DFT results

formula; space group; lab value; method; formation energy [eV/atom]
LuWN2; P-1; -; r²SCAN+rVV10; -1.2
BaSiTeO₆; P312, trigonal; -; DFT-r2SCAN; -2.3
La2PbSi2; Cmmm; -; r²SCAN+rVV10; -0.8
Al₂AsP; P4̄m2, tetragonal; -; DFT-r2SCAN; -0.7
K₂CuP; Cmcm, orthorhombic; -; DFT-r2SCAN; -0.4
ScGeTe4; Cmc21; -; r²SCAN+rVV10; -0.6
BaNbS₃; P6₃/mmc, hexagonal; -; DFT-r2SCAN; -1.7
SrCaPb; Pnma, orthorhombic; -; DFT-r2SCAN; -0.8
FeCo3Al2; P-3m1; -; r²SCAN+rVV10; -0.4
LaGdO₂; R3̄m, rhombohedral; -; DFT-r2SCAN; -3.1
Nb₂As₄O₁₁; P1̄, triclinic; -; DFT-r2SCAN; -1.9
Cu₂BeSnS₄; I4̄2m, tetragonal; -; DFT-r2SCAN; -0.6
YPtSi; Pnma, orthorhombic; -; DFT-r2SCAN; -1.3
Th₃C₂Br; P6₃/mmc, hexagonal; -; DFT-r2SCAN; -0.8
Cu₂CdSiSeS₃; Cm, monoclinic; -; DFT-r2SCAN; -0.6
SrTa₂O₆; Pnma, orthorhombic; -; r²SCANh; -3.3
CuGeAsS; Pmn2₁, orthorhombic; -; DFT-HSE06; -0.3
L21 GdCu₂In; -; -; DFT-r2SCAN; -0.3
K₂S₂; P6̄2m, hexagonal; formation enthalpy = -432.2 kJ/mol (298 K); r²SCAN+rVV10; -1.1
HfSn2; P6222; -; DFT-r2SCAN; -0.3
ilmenite-type TiSnO3; R-3; -; r²SCAN+rVV10; -2.6
Mn2RhGe3; Cmmm; -; DFT-r2SCAN; -0.2
Rb₂GeBr₂F₄; I4/mmm, tetragonal; -; optB86b-vdW; -2.3
Y₁₁Ta₅O₂₈; C2/m, monoclinic; -; DFT-r2SCAN; -3.6